{"compound": "AlZr", "space_group": "Cmcm, No. 63", "system": "point defect Alᵢ", "method": "r2SCAN + defect scattering theory", "remark": "not checked against measurements; another form has nearly the same energy", "direction-averaged residual resistivity per atomic percent in the dilute limit [μΩ cm per at.%]": 27.6, "dilute-limit defect resistivity per at.% for current along a [μΩ cm per at.%]": 14.1, "b-axis residual resistivity per atomic percent in the dilute limit [μΩ cm per at.%]": 36.7, "dilute-limit defect resistivity per at.% for current along c [μΩ cm per at.%]": 32.1}
{"compound": "perovskite SrTiO3 with 1 W for Ti and 1 Sr vacancy in 4 formula units", "system": "lowest arrangement found, stress-free, space group P1", "method": "DFT-PBEsol", "remark": "not checked against measurements", "ω_min of the optical phonons at Γ (19-atom cell, nonanalytic term excluded) [cm-1]": 59, "max. optical phonon freq. at Γ (19-atom cell, no NAC) [cm-1]": 902}
{"compound": "SiC", "space_group": "P6₃mc, No. 186", "system": "(0001) stacking fault (2,3), 6H stacking, Zhdanov indices ordered towards the Si-face side", "method": "LDA on r2SCAN geometries", "electron potential-energy step across the fault, towards the cation face [eV]": 0.044}
{"compound": "initially unpassivated GaAs(110) with chlorine adsorbed to an areal density of 17.7 atoms/nm²", "system": "1.35 nm² slab cell", "method": "HSE06//r2SCAN+rVV10", "remark": "a rebuilt layer, which a real surface needn't reach; r2SCAN+rVV10 missed its lab check on level shifts", "E_vac(modified) − E_vac(unmodified), each relative to the potential deep in the slab [eV]": 1.34}
{"compound": "an isolated pair of neutral Cd and Ta atoms", "system": "lowest electronic state found, relative to the separate atoms", "method": "scalar-relativistic PBE0", "remark": "not checked against measurements", "interaction energy at a separation of 0.9 Å [eV]": 414.4, "interaction energy at a separation of 1 Å [eV]": 257.0}
{"compound": "gaseous TeF⁻", "system": "singlet, anion of: tellurium monofluoride", "method": "ωB97X-D3(BJ)", "r(Te-F) [angstrom]": 2.001}
{"compound": "rearranged form of amorphous HfO2 with F, after replacing 3.3 O per nm² by 2 F each", "system": "reaction O(surface) + 2 HF(g) → 2 F(surface) + H2O(g), 1.20 nm² cell", "method": "RPBE//r2SCAN+rVV10", "remark": "not checked against measurements; a rebuilt layer, which a real surface needn't reach; one patch of a glass that a learned potential made; the slab may be too thin", "average ΔE of reaction over the coverage range from zero to the present coverage [eV]": -1.21, "avg. reaction energy, initial coverage 2.5 nm⁻², final coverage as stated [eV]": -0.96}
{"compound": "NbAs", "space_group": "I4₁md, No. 109", "system": "free-standing (001) nanofilm (thickness 1.18 nm), non-symmetric slab, 8 layers of atoms, niobium-terminated upper face decorated with ordered nitrogen adatoms at an areal density of 8.3 nm⁻²", "method": "DFT (r2SCAN)", "N height above the topmost atom of the film [angstrom]": 0.97, "shortest N–Nb adsorbate–substrate distance [angstrom]": 1.99}
{"compound": "quartz (SiO₂)", "space_group": "P3₂21, No. 154", "system": "C_Si-Hᵢ complex, charge -1, C1 symmetry, local vibrational mode: the 2nd highest of 6, a bend or wag of H across its bond to C", "method": "RPBE at r2SCAN's lattice", "harmonic wavenumber [cm-1]": 1466}
{"compound": "Cu₂O", "space_group": "Pn3̄m, No. 224", "system": "Cl_O-Hᵢ complex, most stable configuration of each charge state", "method": "hybrid DFT (HSE06)", "remark": "the supercell may bias an open shell's anisotropy; a charge isn't stable at this strain; not checked against measurements", "E_f(strained) − E_f(unstrained) for q = -1 at EF = E_VBM, hydrostatic ΔV/V0 = +1.5% [meV]": -28}
{"compound": "Si-terminated C54 TiSi₂(111) slab with Br substituted at one Si site 3.1 Å below the surface", "system": "indices refer to a cell with a < b < c", "method": "BEEF-vdW on rescaled rev-vdW-DF2 geometries", "remark": "the same calculation in rev-vdW-DF2 missed its lab check on pure metals; the clean surface is partly reconstructed", "E_sub (Br from HBr(g) − ½H₂(g), Si to Si(s)) [eV]": 2.54, "ΔE_seg (this site minus the equivalent site at 4.4 Å depth) [eV]": -0.02}
{"compound": "the gas-phase reaction AlMe2(OH) → AlMe(OH) + Me", "method": "a collision-limit estimate on PBE0-D3(BJ)", "remark": "not checked against measurements", "log10 of the upper limit to the high-pressure-limit rate constant (s⁻¹) at 200 °C": -18.7, "log10 of the upper limit to the high-pressure-limit rate constant (s⁻¹) at 300 °C": -12.3, "log10 of the upper limit to the high-pressure-limit rate constant (s⁻¹) at 400 °C": -7.9}
{"compound": "gaseous 2-C4F6", "system": "name: hexafluoro-2-butyne", "method": "binary-encounter-Bethe (BEB) theory on Hartree-Fock orbitals with an ωB97M-V threshold", "remark": "not checked against measurements", "total electron impact ionisation cross-section at 200 eV [Å²]": 10.0, "total electron impact ionisation cross-section at 500 eV [Å²]": 6.70, "total electron impact ionisation cross-section at 1000 eV [Å²]": 4.29}
{"compound": "gaseous HfClBr⁻", "system": "anion of: bromochlorohafnium", "method": "ωB97M-V//ωB97X-D3(BJ)", "spin multiplicity of the ground state": 2}
{"compound": "Au", "system": "r2SCAN lattice parameters and atomic positions", "method": "LAK", "specific Sharvin conductance, (001) plane [×10¹⁵ S/m²]": 0.870, "specific Sharvin conductance, (110) plane [×10¹⁵ S/m²]": 0.905, "specific Sharvin conductance, (111) plane [×10¹⁵ S/m²]": 0.850}
{"compound": "an extra O atom in amorphous Ta50C25N25", "system": "mean over cells, most stable site half filled in equilibrium with ideal triplet O2 gas", "method": "DFT (r2SCAN)", "remark": "not checked against measurements; a most stable site has a host atom moved to another place, and a lower one may have been missed; a learned potential made the glass", "lg(p_gas/bar) at 25 °C": -121.6, "lg(p_gas/bar) at 100 °C": -95.3, "lg(p_gas/bar) at 400 °C": -48.6}
{"compound": "the gas-phase dissociative electron attachment e⁻ + GeCl(OH) → GeCl⁻ + OH", "method": "PBE0-D3(BJ)//ωB97X-D3(BJ)", "remark": "not checked against measurements", "thermochemical threshold Eth(0 K) [eV]": 3.01}
{"compound": "gas-phase ion-pair formation e⁻ + YH(OMe)2 → YH(OMe)⁺ + OCH3⁻ + e⁻", "method": "r2SCAN-D4//ωB97X-D3(BJ)", "remark": "not checked against measurements", "thermochemical threshold Eth(0 K) [eV]": 9.01}
{"compound": "gaseous SnH3(OiPr)⁻", "system": "doublet, anion of: trihydrido(isopropoxo)tin", "method": "ωB97X-D3(BJ)", "max. bond angle H-Sn-O [degrees]": 164}
{"compound": "clean Si(100) p(2×2) with asymmetric dimers", "system": "etch step CH3Cl(g) → CH3 (on 1 Si) + Cl (on 1 Si) (CH3Cl breaking its C-Cl bond), 1.18 nm² slab cell", "method": "RPBE//r2SCAN+rVV10", "remark": "not checked against measurements", "activation energy Ea, referenced to the adsorbed state [eV]": 0.20, "TS energy relative to separated reactants [eV]": 0.20, "energy barrier for the back reaction [eV]": 2.75}
{"compound": "InGaZnO₄ (amorphous, low density, 5.24 g/cm³)", "system": "O atom (bonded to 2 In and 2 Ga at 1.86 to 2.33 Å), pristine structure from quench run 1", "method": "r2SCAN with semicore states", "remark": "such values missed their lab check; a learned potential made the glass", "electric quadrupole coupling constant C_Q of the O-17 nucleus [MHz]": -4.02}
{"compound": "metal-ferroelectric-metal stack of (001)-oriented P4mm BaTiO₃ and Al(001) electrodes at zero bias", "system": "16 cation planes thick, ending in TiO2 below and BaO above, fcc Al strained to fit the film, abrupt single-domain model, polarized away from the top interface, planes counted from the interface that the polarization points away from", "method": "r2SCAN+rVV10", "remark": "not checked against measurements; an electrode reconstructed", "out-of-plane polar cation–anion displacement δz in cation plane 1 [angstrom]": 0.51, "out-of-plane polar cation–anion displacement δz in cation plane 2 [angstrom]": 0.19, "out-of-plane polar cation–anion displacement δz in cation plane 3 [angstrom]": 0.17, "out-of-plane polar cation–anion displacement δz in cation plane 4 [angstrom]": 0.17, "out-of-plane polar cation–anion displacement δz in cation plane 5 [angstrom]": 0.14, "out-of-plane polar cation–anion displacement δz in cation plane 6 [angstrom]": 0.15}
{"compound": "electron-induced dipolar dissociation (DD) of an isolated B(NH₂) molecule into B⁺ and [NH₂]⁻", "method": "ωB97M-V//ωB97X-D3(BJ)", "remark": "not checked against measurements", "thermochemical threshold Eth(0 K) [eV]": 13.28}
{"compound": "CH₄(ads) → CH₃(ads) + H(ads) on the Ru(101̄5) surface", "method": "harmonic transition-state theory on rev-vdW-DF2", "remark": "this method missed its lab check on barriers", "log10 of the forward rate constant in s⁻¹ at 200 °C": 7.9, "log10 of the forward rate constant in s⁻¹ at 300 °C": 8.6, "log10 of the forward rate constant in s⁻¹ at 400 °C": 9.1, "log10 of the backward rate constant in site⁻¹ s⁻¹ at 300 °C and unit coverages": 4.3, "log10 of the reactive sticking coefficient at 300 °C": -2.7}